- NaSbO2 (P4mm, tetragonal), under biaxial strain of -1% in the (110) plane: DFT-PBEsol (remark: doubtful) static k value 17.8
- InAl5As6 (P31m, trigonal): DFT-PBE atomic volume 24.4 Å³/atom
- Li3Ni4SbO8 (C2/m, monoclinic): DFT-r2SCAN net magnetization 0.00 μB per atom
- h-BN (P63/mmc), -3% uniaxial strain along [11-20], other dimensions held: rev-vdW-DF2 (remark: doubtful) hole effective mass mh* harmonically averaged over directions 0.935 m_0
- Ta2W2CN3 (Cm, monoclinic): DFT-PBEsol atomic volume 12.4 Å³/atom
- TiNbCo4Al2 (P-4m2), -0.5% biaxial strain in the (001) plane: PET-OMat-S (machine-learned potential) atomic volume 12.9 Å³/atom
- Ag3Cu3Sn2 (Pmm2, orthorhombic), external pressure of 2.5 GPa: PW91 DOS within ~0.2 eV of EF 0.267 states/eV per atom
- LiCuS (P-42m, tetragonal): PBE0 calculated energy band gap 2.81 eV; vs measured: LiCuS (phase not stated): optical gap 2.5 eV (forbidden direct transition assumed, sputtered film, optical transmission and reflection)
- MoWTe4 (C2/m, monoclinic), uniaxial [010] strain of +3.6%: rev-vdW-DF2 σ_uniaxial (tensile > 0) 3.682 GPa
- rock-salt ScP (Fm-3m, cubic): DFT-PBE (remark: without LO-TO splitting) highest Γ-point phonon frequency 303 1/cm
- Co2Ni2PbGe (P3m1, trigonal), external pressure of 2.5 GPa: DFT-PBEsol lattice constant a 4.012 Å, lattice parameter c 5.489 Å, ρ 11.18 g/cm3, mean nearest-neighbour distance 2.373 Å, distance from germanium to the closest atom in its first coordination shell 2.264 Å, first-shell Ge bond distance (max.) 2.436 Å
- BaSrOSe (P4/mmm, tetragonal), external pressure of 2 GPa: DFT-PBEsol calculated smallest valence-to-conduction band gap at the same k-point 1.600 eV